Simulation summary

Task: estimate the GGA-PBEsol result for platinum-site silver (Ag_{Pt}) (site 2 of 4) in monoclinic TiPtSi2 (Pm) (1/8 substitution).
Answer: N(E) within ~0.4 eV of E_F 0.588 states/eV per atom

Task: estimate the GGA-PBE result for monoclinic Ag2ZnSnO4 (C2/m) (remark: doubtful: the gap is so narrow that the bands may be inverted).
Answer: directionally averaged hole effective mass (harmonic mean) 1.043 mₑ